DFT results

r²SCAN run on polar Pca2₁ phase of ZrO2 with 6.25 cat.% Cr and compensating vacancies on 1.56% of O sites, stress-free, one quasi-random Zr30Cr2O63 cell (remark: not checked against measurements) finished: isotropic aggregate bulk modulus, (KV + KR)/2 = 193 GPa, Hill average of the shear modulus, μH = 96 GPa
r²SCAN+rVV10 run on Hf0.5Zr0.5O2:Ce (9.38 cat%) in the monoclinic P21/c phase, stress-free, one quasi-random Zr15Hf14Ce3O64 cell (remark: not checked against measurements) finished: isotropic aggregate bulk modulus, (KV + KR)/2 = 158 GPa, Hill average of the shear modulus, μH = 85 GPa
r²SCAN run on polar Pca2₁ phase of Hf0.75Zr0.25O2 with 6.25 cat.% Sr and compensating vacancies on 3.12% of O sites, stress-free, one quasi-random Hf23Zr7Sr2O62 cell (remark: not checked against measurements) finished: isotropic aggregate bulk modulus, (KV + KR)/2 = 196 GPa, Hill average of the shear modulus, μH = 99 GPa
r²SCAN run on Ce-doped polar orthorhombic HfO2 (Pca2₁) with Ce on 18.8% of cation sites, stress-free, one quasi-random Hf26Ce6O64 cell (remark: not checked against measurements) finished: isotropic aggregate bulk modulus, (KV + KR)/2 = 211 GPa, Hill average of the shear modulus, μH = 99 GPa
GGA-PBEsol run on polar Pca2₁ phase of ZrO2 with 9.38 cat.% Mn and compensating vacancies on 4.69% of O sites, stress-free, one quasi-random Zr29Mn3O61 cell (remark: not checked against measurements; a more distorted form of the stress-free polar phase is lower) finished: isotropic aggregate bulk modulus, (KV + KR)/2 = 180 GPa, Hill average of the shear modulus, μH = 79 GPa
r²SCAN+rVV10 run on P21/c HfO2 with 6.25% of the cations replaced by Si and 6.25% by Ce, stress-free, one quasi-random Hf28Si2Ce2O64 cell (remark: not checked against measurements) finished: isotropic aggregate bulk modulus, (KV + KR)/2 = 189 GPa, Hill average of the shear modulus, μH = 86 GPa
r²SCAN+rVV10 run on P21/c HfO2 with 6.25% of the cations replaced by Lu and 6.25% by Ta, stress-free, one quasi-random Hf28Lu2Ta2O64 cell (remark: not checked against measurements) finished: isotropic aggregate bulk modulus, (KV + KR)/2 = 186 GPa, Hill average of the shear modulus, μH = 102 GPa
r²SCAN+rVV10 run on Ga/F co-substituted tetragonal ZrO2 of space group P42/nmc, with Ga on 12.5% of cation sites and F on 6.25% of anion sites, stress-free, one quasi-random Zr28Ga4O60F4 cell (remark: not checked against measurements; the tetragonal cell is distorted, and is tetragonal only on average) finished: isotropic aggregate bulk modulus, (KV + KR)/2 = 186 GPa, Hill average of the shear modulus, μH = 49 GPa